Q: What does r²SCAN give for cesium stannate (Cmcm, orthorhombic)?
A: The ρ is 5.60 g/cm³, the ΔE vs. competing phases is -51 meV atom⁻¹ and the cohesive energy is 3.94 eV/atom.

Q: What does r²SCAN give for V3GaH2 (Ama2)?
A: The ρ is 6.33 g/cm³, the ΔE vs. competing phases is -28 meV atom⁻¹, the cohesive energy is 3.89 eV/atom and the Fermi-level density of states is 0.26 per eV per atom.

Experiment gives NiO (Fm-3m) a density of 6.809 g/cm³ (bunsenite, X-ray density).
Task: estimate the r2SCAN+U result for NiO (Fm-3m).
Answer: ρ 6.78 g/cm³ and ΔE vs. competing phases -93 meV atom⁻¹

Task: estimate the r²SCAN result for AgBrP4 (P-1, triclinic).
Answer: ρ 3.75 g/cm³ and cohesive energy 3.10 eV/atom

As measured, Cl4K2O2Os (I4/mmm) has a density of 3.42 g/cm³.
Q: What does r2SCAN+rVV10 give for Cl4K2O2Os (I4/mmm, tetragonal)?
A: The ρ is 3.63 g/cm³, the ΔE vs. competing phases is 10 meV atom⁻¹ and the cohesive energy is 3.90 eV/atom.

Q: What does r²SCAN give for La4NiSb4 (Immm, orthorhombic)?
A: The ρ is 6.42 g/cm³, the ΔE vs. competing phases is 48 meV atom⁻¹, the cohesive energy is 4.71 eV/atom and the Fermi-level density of states is 0.12 per eV per atom.

Q: What does r²SCAN give for ScNi2Ga (Fm-3m)?
A: The ρ is 7.18 g/cm³, the ΔE vs. competing phases is 26 meV atom⁻¹, the cohesive energy is 4.60 eV/atom and the Fermi-level density of states is 0.57 per eV per atom.

Q: What does GGA-PBE give for sodium iron trifluoride (Cmcm, orthorhombic)?
A: The ρ is 3.68 g/cm³, the ΔE vs. competing phases is 73 meV atom⁻¹ and the cohesive energy is 4.13 eV/atom.

Q: What does r2SCAN+U give for FeMnO6Sm2 (P21/c, monoclinic)?
A: The ρ is 7.20 g/cm³ and the ΔE vs. competing phases is 18 meV atom⁻¹.

Q: What does r²SCAN give for AgAuLa (Imm2, orthorhombic)?
A: The ρ is 10.15 g/cm³, the cohesive energy is 4.03 eV/atom and the Fermi-level density of states is 0.76 per eV per atom.

Q: What does r2SCAN+U give for MnO6Tc2Zn (R3, rhombohedral)?
A: The ρ is 6.31 g/cm³ and the ΔE vs. competing phases is 27 meV atom⁻¹.

Task: estimate the r2SCAN+rVV10 result for CuBe8C4 (R3m).
Answer: ρ 3.07 g/cm³, cohesive energy 4.85 eV/atom and Fermi-level density of states 0.147 per eV per atom